{"formula": "gas-phase protolysis Pt(CH3)2(NH2)Cp + NH3 → Pt(CH3)(NH2)2Cp + CH4", "xc": "ωB97X-D3(BJ)", "length of the newly formed Pt–N bond in the first product [angstrom]": 2.02, "Pt–N Mayer bond order in the first product (new bond)": 0.86, "net atomic charge of Pt in the first product by Hirshfeld partitioning [e]": 0.56, "H-C distance (new bond, second product) [angstrom]": 1.10, "BO_Mayer(H–C) of the new bond in product 2": 1.00}